Simulation summary

RuMn₂Ge (space group F-43m, No. 216) | vdW-DF (remark: doubtful) | net magnetic moment: 0.50 μB/atom
iron palladium (space group R-3m, No. 166), (11-20) face, t_film = 5.4 Å | PBEsol | net magnetic moment: 1.66 μB/atom
iron monoboride (space group Cmcm, No. 63), (001) face, t_film = 8.9 Å | r²SCAN | net magnetic moment: 0.90 μB/atom
TiGeSb, slab model of the (100) surface, about 7 Å thick, with lutetium in place of the outermost antimony | PBEsol | net magnetic moment: 0.13 μB/atom
hcp nickel, (0001) face, t_film = 8.0 Å | LDA | net magnetic moment: 0.60 μB/atom
CaCo2As2 (space group I4/mmm), (101) surface, 7.5 Å film | r²SCAN | net magnetic moment: 0.37 μB/atom
CsCl-type iron monoaluminide | MS2 | net magnetic moment: 0.28 μB/atom
AuNiMn₂ (space group P4/mmm, No. 123), (110) face, t_film = 8.3 Å | PBE | net magnetic moment: 2.14 μB/atom
VHfSe₄ (space group P2₁/c, No. 14), (001) face, t_film = 11.9 Å | HSE06 | net magnetic moment: 0.17 μB/atom
Fe3PtPd2 (space group P4/mmm), (110) surface, 3.8 Å film | PBE | net magnetic moment: 1.76 μB/atom
FeNi₃ (space group Pmmn, No. 59) | PW91 | net magnetic moment: 1.13 μB/atom; vs observed: FeNi3 (Cu3Au type, Pm-3m): saturation moment per atom = 1.2 μB (0 K, ordered state)
B20 manganese monosilicide, (001) face, t_film = 4.5 Å | PBEsol | net magnetic moment: 1.07 μB/atom